Calculated properties

According to DFT-HSE06, Ir2Co3PtAl2 (Pmmm) (-1% biaxial strain in the (001) plane) has a calculated bandgap of 0.00 eV. At the DFT-r2SCAN level, MoCo2Ti (I4/mmm) (at 2.5 GPa) shows a cell volume per atom of 12.6 Å3/atom. At the HSE06+D3 level, trigonal ordered PtS1.6Se0.4 (P-3m1) shows a lattice parameter a of 3.563 Å, a lattice parameter c of 26.11 Å, a density ρ of 8.037 g/cm3, a mean nearest-neighbour distance of 2.396 Å, a minimum first-shell coordination distance d_min of Pt of 2.377 Å and a maximum first-shell bond length around platinum of 2.469 Å. According to SevenNet-0 (machine-learned potential), rhombohedral BaCaBiBr (R-3m) has a lowest zone-centre optic mode frequency (negative when imaginary) of 31.08 1/cm. At the DFT-r2SCAN level, monoclinic ZrTi6C2N5 (Cm) (-2% uniaxial strain along [010]) shows a maximum first-shell bond length around titanium of 2.279 Å and a mean transverse strain ε_trans of 0.413 %. According to r2SCAN+rVV10, trigonal Ba3SrNb2O9 (P-3m1) has a direction-averaged hole mass m_h (harmonic mean) of 1.819 mₑ. At the DFT-PBEsol level, orthorhombic BaPbHf2O6 (Pmm2) (remark: doubtful) shows a direction-averaged hole mass m_h (harmonic mean) of 1.587 mₑ. At the SevenNet-0+D3(BJ) (machine-learned potential) level, triclinic Ga4Al3As7 (P1) shows a bulk modulus B_0 of 68 GPa. At the DFT-HSE06 level, tetragonal BaMgCu (P4/nmm) (on the lattice of BaMgAu) shows a calculated bandgap of 0.00 eV. According to evGW@r2SCAN, cubic potassium hexabromotellurate (-3% uniaxial strain along [001], other dimensions held) has a calculated minimum vertical band gap of 4.018 eV. According to DFT-PBEsol, M-niobium pentoxide (-1% uniaxial strain along [110]) has a lowest zone-centre optic mode frequency (negative when imaginary) of -84.35 1/cm. At the DFT-PBEsol level, trigonal Ti5NbC3 (P31m) shows an enthalpy of formation of -0.65 eV/atom. At the DFT-r2SCAN level, rhombohedral Ti3Si4C7 (R3m) shows a direction-averaged hole mass m_h (harmonic mean) of 0.746 mₑ. At the B3LYP level, trigonal LiAcFeH6 (P3m1) (-0.5% uniaxial strain along [0001]) shows a calculated bandgap of 3.13 eV. According to r2SCAN+D4, monoclinic Rb2HgSe2 (C2/m) (on the lattice of Cs2HgSe2) (remark: doubtful: a control may not isolate what it is meant to, or may not be quite as described) has a calculated bandgap of 1.86 eV. At the DFT (LDA) level, tetragonal AuAg4 (I4/m) shows a N(E) within ~0.2 eV of E_F of 0.267 states/eV per atom, a Voigt–Reuss–Hill shear modulus of 40.29 GPa, an aggregate Young's modulus Y (VRH) of 111.4 GPa, an elastic stiffness coefficient c11 of 203.8 GPa, an elastic stiffness coefficient c12 of 130.3 GPa and an elastic stiffness coefficient c13 of 142.9 GPa.